- Sc2Mg3Co3 in R-3m: r2SCAN formation energy 0.00 eV per atom
- IrInFeS5 in No. 12: HSE06+D3 formation energy -0.63 eV per atom
- Ni4ScSi3 in No. 8: r2SCAN formation energy -0.66 eV per atom
- Hg4SiO4 in No. 15: r²SCAN+rVV10 formation energy -1.22 eV per atom
- FeBiO3 in No. 198: r²SCAN+U formation energy -1.41 eV per atom
- Ag2Ca2SiO5 in No. 12: r2SCAN formation energy -2.25 eV per atom
- MnSi2B2O8 in No. 165: r²SCAN+U formation energy -2.76 eV per atom
- CuMnGe in No. 216: r2SCAN formation energy -0.08 eV per atom
- MnCuLa2O5 in No. 187: r²SCAN+U formation energy -2.76 eV per atom
- PtHf3C2 in No. 194: r2SCAN formation energy -1.02 eV per atom
- RhHfO2(BO3) in P21/c: r2SCAN formation energy -2.44 eV per atom
- Cr2ScAs2 in No. 129: r²SCAN+rVV10 formation energy -0.76 eV per atom
- NbBiSb2Te6 in No. 149: r²SCAN+rVV10 formation energy -0.25 eV per atom
- Rb8C2I3Br3 in No. 166: r2SCAN formation energy -1.31 eV per atom
- Cr5Ge in No. 129: r2SCAN formation energy 0.02 eV per atom
- FeScSe3 in Fmm2: r²SCAN+rVV10 formation energy -1.12 eV per atom
- YNiCoO4 in Pmmn: r²SCAN+U formation energy -2.14 eV per atom
- ZnLaS3 in No. 14, no spin: r²SCAN+rVV10 formation energy -1.61 eV per atom
- Ga2SiTe5 in No. 12: r²SCAN+rVV10 formation energy -0.24 eV per atom
- CoNi2O4 spinel in No. 227: r²SCAN+U formation energy -1.13 eV per atom
- SiOF2 in Pnma: r²SCAN+rVV10 formation energy -3.29 eV per atom
- BiLa2S5 in No. 2: r²SCAN+rVV10 formation energy -1.70 eV per atom
- MoPdAg2 in C2/m: r2SCAN formation energy 0.00 eV per atom
- Fe4V2Si5 in No. 72: r2SCAN formation energy -0.37 eV per atom